formula & space group & system & theory & remark & surface energy γ [J/m2] & observed \\
\hline
MnFe & P4/mmm & (110) surface, 6.9 Å film & MACE-MPA-0 (machine-learned potential) & - & 2.81 & - \\
rock-salt SnTe & Fm-3m & (001) surface, 19.2 Å film & SevenNet-l3i5 (machine-learned potential) & - & 0.15 & - \\
hcp Y & P63/mmc & (10-10) surface, 9.3 Å film & DFT (PBEsol) & - & 1.08 & - \\
InAlB$_2$Sb$_4$(010) & Cm & 8.1 Å thick & r2SCAN meta-GGA & doubtful: it includes the strain energy of another functional's geometry & 0.35 & - \\
Hf$_2$Zr$_3$N$_5$(010) & Immm & 6.8 Å thick & DFT (PBEsol) & - & 1.65 & - \\
IrPdSi$_2$(100) & Pmn2$_1$ & 7.0 Å thick & DFT-LDA & doubtful: it includes the strain energy of another functional's geometry & 2.32 & - \\
monoclinic Li$_2$CO$_3$(001) & - & 11.2 Å thick & PET-OMAD-S (machine-learned potential) & - & 0.20 & - \\
ZrTiN$_2$(110) & P4/mmm & 11.1 Å thick & PET-OMat-S (machine-learned potential) & - & 1.08 & - \\
pilsenite (Bi$_4$Te$_3$) & - & (11$\bar{2}$0) facet, 8.9 Å thick & MACE-MPA-0 (machine-learned potential) & - & 0.31 & - \\
InAlN$_2$(100) & Pna2$_1$ & 14.4 Å thick & PET-OMAD-S (machine-learned potential) & - & 1.73 & - \\
InAl$_5$(010) & C2/m & 9.1 Å thick & MACE-MPA-0 (machine-learned potential) & - & 0.87 & - \\
ZrTiSi$_2$(010) & P2$_1$/m & 5.5 Å thick & BLYP & doubtful: it includes the strain energy of another functional's geometry & 1.30 & - \\
In$_2$Ga$_3$As$_5$(100) & I$\bar{4}$m2 & 4.1 Å thick & DFT (PBE) & doubtful: it includes the strain energy of another functional's geometry & 0.42 & - \\
monoclinic ordered In$_{0.25}$Ga$_{0.25}$Al$_{0.5}$N(0 1 0) & #8 & 6.5 Å thick layer & DFT-LDA & doubtful: it includes the strain energy of another functional's geometry & 1.94 & - \\
fcc Ni(111) & - & 4.1 Å thick & DFT (PBE) & - & 1.91 & Ni (Fm-3m): mean surface energy = 1.81 J/m² (at the melting point) \\
PdTeSe(11$\bar{2}$0) & P3m1 & 7.8 Å thick & rev-vdW-DF2 & - & 0.87 & - \\